DFT results

Within r2SCAN, In2O3 (Ia-3) with Nb on 3.12% of the In sites (9.5×10²⁰ cm⁻³) (periodic array of neutral dopants, site beside 6 O, at the undoped r2SCAN lattice, site symmetry 2, no spin-orbit coupling) (remark: the same calculation in HSE06 missed its lab check; another form is close in energy, and other methods may prefer it) is found to have a calculated change in the gap between the host-like VBM and CBM on doping of 0.079 eV. β-Ga2O3 (C2/m) with Mo on 2.5% of the Ga sites (9.5×10²⁰ cm⁻³) (periodic array of neutral dopants, site beside 6 O, at the undoped r2SCAN lattice, no spin-orbit coupling) was studied in TASK on r2SCAN geometries (remark: not checked against measurements; other states lie between the host-like edges), where its calculated change in the gap between the host-like VBM and CBM on doping equals 0.097 eV. Within LAK on r2SCAN geometries, P42/mnm SnO2 with [As_Sn] = 1.7×10²¹ cm⁻³ (6.25% of Sn sites) (periodic array of neutral dopants, at the undoped r2SCAN lattice, no spin-orbit coupling) (remark: the same calculation in HSE06 missed its lab check) is found to have a calculated change in the gap between the host-like VBM and CBM on doping of -0.536 eV. a 3C-SiC crystal (F-43m) with 3.0×10²¹ aluminum atoms per cubic centimeter incorporated on 6.25% of its silicon sites (periodic array of neutral dopants, at the undoped r2SCAN lattice, no spin-orbit coupling) was studied in TASK on r2SCAN geometries (remark: the same calculation in HSE06 missed its lab check), where its calculated change in the gap between the host-like VBM and CBM on doping equals 0.006 eV. Within LAK on r2SCAN geometries, Cl-substituted In2O3 (Ia-3, 4.17% of the O sublattice, dopant concentration 1.9×10²¹ cm⁻³) (periodic array of neutral dopants, at the undoped r2SCAN lattice, no spin-orbit coupling) (remark: the same calculation in HSE06 missed its lab check) is found to have a calculated change in the gap between the host-like VBM and CBM on doping of 0.068 eV. InP (F-43m) with Te replacing 3.7% of the P atoms (7.3×10²⁰ cm⁻³) (periodic array of neutral dopants, at the undoped r2SCAN+rVV10 lattice, no spin-orbit coupling) was studied in LAK on r2SCAN geometries (remark: the same calculation in HSE06 missed its lab check), where its calculated change in the gap between the host-like VBM and CBM on doping equals 0.014 eV. Sc-substituted In2O3 (Ia-3, 6.25% of the In sublattice, dopant concentration 1.9×10²¹ cm⁻³) (periodic array of neutral dopants, site beside 6 O, at the undoped r2SCAN lattice, site symmetry 2, no spin-orbit coupling) was studied in LAK on r2SCAN geometries (remark: the same calculation in HSE06 missed its lab check; another form is close in energy, and other methods may prefer it), where its calculated change in the gap between the host-like VBM and CBM on doping equals 0.183 eV. Si:Te (Fd-3m, [Te] = 9.2×10²⁰ cm⁻³, 1.85% of Si sites) (periodic array of neutral dopants, at the undoped r2SCAN lattice, no spin-orbit coupling) was studied in TASK on r2SCAN geometries (remark: the same calculation in HSE06 missed its lab check), where its calculated change in the gap between the host-like VBM and CBM on doping equals -0.102 eV. Within HSE06 on r2SCAN geometries, P-4m2 Si3Ge doped with 1.5×10²¹ cm⁻³ B (12.5% of the Ge sites) (ordered alloy, periodic array of neutral dopants, at the undoped r2SCAN lattice, no spin-orbit coupling) (remark: this method missed its lab check) is found to have a calculated change in the gap between the host-like VBM and CBM on doping of -0.028 eV. Within LAK on r2SCAN geometries, Ge (Fd-3m) substitutionally doped with 1.4×10²¹ cm⁻³ Tl (3.12 at.%) (periodic array of neutral dopants, at the undoped r2SCAN lattice, no spin-orbit coupling, conduction band edge taken at L) (remark: the same calculation in HSE06 missed its lab check) is found to have a calculated change in the gap between the host-like VBM and CBM on doping of -0.202 eV. Within LAK on r2SCAN geometries, Si:Sn (Fd-3m, [Sn] = 2.3×10²⁰ cm⁻³, 0.463% of Si sites) (periodic array of neutral dopants, at the undoped r2SCAN lattice, no spin-orbit coupling) (remark: the same calculation in HSE06 missed its lab check) is found to have a calculated change in the gap between the host-like VBM and CBM on doping of -0.012 eV. InAs (F-43m) with Si on 6.25% of the As sites (1.1×10²¹ cm⁻³) (periodic array of neutral dopants, at the undoped r2SCAN+rVV10 lattice, no spin-orbit coupling) was studied in r2SCAN (remark: the same calculation in HSE06 missed its lab check), where its calculated change in the gap between the host-like VBM and CBM on doping equals 0.035 eV. SnO2 (tetragonal, P42/mnm) with 1.56% H occupancy of the O site (8.6×10²⁰ cm⁻³) (periodic array of neutral dopants, at the undoped r2SCAN lattice, no spin-orbit coupling) was studied in LAK on r2SCAN geometries (remark: the same calculation in HSE06 missed its lab check), where its calculated change in the gap between the host-like VBM and CBM on doping equals 0.178 eV. Within TASK on r2SCAN geometries, R3m-phase InGaZnO4 doped on the In site at Ge/(Ge + In) = 25 at.% (3.1×10²¹ Ge atoms/cm³) (crystal with Ga and Zn in separate layers, periodic array of neutral dopants, at the undoped r2SCAN lattice, no spin-orbit coupling) (remark: the same calculation in HSE06 missed its lab check) is found to have a calculated change in the gap between the host-like VBM and CBM on doping of -0.469 eV. Within HSE06 on r2SCAN geometries, Si-substituted β-Ga2O3 (C2/m, Si on Ga sites, Si/(Si+Ga) = 8.33 at.%, 3.2×10²¹ cm⁻³) (periodic array of neutral dopants, site beside 4 O, at the undoped r2SCAN lattice, no spin-orbit coupling) (remark: this method missed its lab check) is found to have a calculated change in the gap between the host-like VBM and CBM on doping of -0.288 eV. R3m-phase InGaZnO4 doped on the Zn site at Mg/(Mg + Zn) = 11.1 at.% (1.4×10²¹ Mg atoms/cm³) (crystal with Ga and Zn in separate layers, periodic array of neutral dopants, at the undoped r2SCAN lattice, no spin-orbit coupling) was studied in r2SCAN (remark: the same calculation in HSE06 missed its lab check), where its calculated change in the gap between the host-like VBM and CBM on doping equals 0.102 eV.